Simulation summary

ScMgCsSe2S (Cmc21, orthorhombic) by r²SCAN+rVV10 -> V/N 28.0 Å³ per atom
ZrCu4Zn (F-43m), (211) surface by r2SCAN -> specific surface energy 1.88 J/m^2
Mo2U2C3 (C2/m, monoclinic) by r2SCAN -> magnetic moment 0.00 μB per atom
Sm2Pr3Ge3 (P4/m, tetragonal), (001)-oriented surface by r2SCAN -> specific surface energy 0.94 J/m^2